Ir2Sr (I4_1/amd), -1% biaxial strain in the (001) plane by PW91 → density of electronic states g(E) within roughly 0.4 eV on either side of the Fermi level 0.948 states/eV per atom
CaO3Rh (Cmcm) by SCAN (remark: doubtful: the run may have ended in a false, metastable or unconverged electronic or spin state) → density of electronic states g(E) within roughly 0.4 eV on either side of the Fermi level 0.614 states/eV per atom, maximum spin magnetic moment on a single atom 0.001 μB
MgNi4S8 (R-3m), neutral V_Ni (site 2 of 2), periodic cell with 26 atoms by DFT-PBE → density of electronic states g(E) within roughly 0.4 eV on either side of the Fermi level 0.544 states/eV per atom
GeReTi (P31m) by rSCAN → density of electronic states g(E) within roughly 0.4 eV on either side of the Fermi level 0.265 states/eV per atom